{"formula": "AlScGa", "sg": "P63/mmc", "case": "on the lattice of MgScGa", "xc": "PBEsol", "calculated bandgap [eV]": 0.00}
{"formula": "AgPt5", "sg": "P4/mmm", "xc": "r²SCAN", "formation energy [eV per atom]": 0.00}
{"formula": "F6FeFr", "sg": "R-3m", "case": "on the lattice of FrRuF6", "xc": "r²SCAN", "remark": "doubtful: two programs disagree under PBEsol", "largest atomic spin magnetic moment [μB]": 2.416}
{"formula": "MgPt4ZnSb", "sg": "P4/mmm", "xc": "HSE12+SOC", "calculated bandgap [eV]": 0.00}
{"formula": "Al2In4P3Sb3", "sg": "P3m1", "case": "+1.6% uniaxial strain along [11-20]", "xc": "r2SCAN+D3(BJ)", "atomic volume [Å^3/atom]": 28.2}
{"formula": "NaHClBr", "sg": "Cm", "case": "-0.75% biaxial strain in the (100) plane", "xc": "r2SCAN+D3(BJ)", "atomic volume [Å^3/atom]": 24.7}
{"formula": "AuIn2Pd", "sg": "P-3m1", "case": "+1.5% biaxial strain in the (0001) plane", "xc": "PET-OMat-S (machine-learned potential)", "softest optical mode frequency at q = 0 (negative if unstable) [cm^-1]": 72.71}
{"formula": "AlInSe2SrTe2", "sg": "Pnc2", "xc": "PET-MAD-S 1.6 (machine-learned potential)", "compression modulus [GPa]": 26}
{"formula": "Li5Pd", "sg": "P-62m", "case": "on the lattice of Mg5Pd", "xc": "r²SCAN", "average nearest-neighbour interatomic distance [Å]": 2.856, "Li-site bond length averaged over the 12 nearest neighbours [Å]": 3.035}
{"formula": "HfLa2MgO6", "sg": "R-3", "xc": "DD-r2SCANH", "calculated direct gap E_g,dir [eV]": 7.294}
{"formula": "ordered In0.8Ga0.2P0.2As0.8", "sg": "R3m", "case": "+4.5% biaxial strain in the (0001) plane", "xc": "PBEsol", "calculated bandgap [eV]": 0.00}
{"formula": "In5IrZr", "sg": "P4/mmm", "xc": "PET-MAD-S 1.6 (machine-learned potential)", "atomic volume [Å^3/atom]": 21.9}